Simulation summary

Crystal, Space group, Theory, Formation energy from the elements [eV atom⁻¹], expt.
Au2CuAl, "Pmm2, #25", PBEsol, -0.26, -
LiAu14Zn10In3, "P63/mmc, #194", r2SCAN, -0.26, -
K2MgTiO4, "I-4, #82", HSE06, -2.56, -
RbBaZrNbO6, "R-3m, #166", r2SCAN, -3.17, -
BaFeO2F, "P3121, #152", HSE06, -2.65, -
Hg2CdZnS4, "P-4, #81", r2SCAN, -0.54, -
Na2In3Sn2B4N4, "P-6m2, #187", PBEsol, -0.69, -
Sc8C3N, "R-3m, #166", r2SCAN, -0.80, -
Zn15SnP8N24, "P1, #1", r2SCANh, -0.49, -
BaCuSF, "P4/nmm, #129", r2SCAN, -2.28, -
SrSc2Te4, Pnma, r2SCAN+rVV10, -1.62, -
CsCuMo3O10, "P21/m, #11", HSE06, -1.81, -
RbY7Te20, "C2221, #20", r2SCAN+rVV10, -1.15, -
Cs2Mg25H52, "C2/m, #12", r2SCAN+rVV10, -0.27, -
Nd2Ir, "Pnnm, #58", r2SCAN, -0.62, -
BaAg23ZnNi7F48, "P-1, #2", r2SCAN+U, -1.66, -
CaNb2O4, Pbcm, r2SCAN, -2.93, -
CsAgHfSe3, Cmcm, r2SCAN+rVV10, -1.22, -
Ba2PdO2Cl2, I4/mmm, r2SCAN+rVV10, -2.35, -
B5As4P, "R3m, #160", HSE06+D3, -0.21, -
SrNb2Se4, "Pbcn, #60", r2SCAN+rVV10, -1.39, -
Pb4Pt3Sn5O24, P2, HSEsol, -1.16, -
ThPd4Pt8, "I4/mmm, #139", r2SCAN, -0.29, -
DyAlO3 perovskite, -, SCAN, -3.69, "formation enthalpy -1794.6 kJ/mol (perovskite, 298 K)"